First-principles data

At the r2SCAN level, CsRb4F5 (space group I4/m) shows a net moment of 0.00 μB per atom.
At the r2SCAN level, Fe3CdAlB3 (space group Pmmn) (remark: the magnetic order is undecided) shows a net moment of 0.57 μB per atom.
At the r2SCAN level, TmPtSn (space group P-62m, No. 189) (remark: 4f moments left out) shows a net moment of 0.00 μB per atom.
At the r2SCAN level, Rh14Cu6Sn9 (space group C2/m) shows a net moment of 0.00 μB per atom.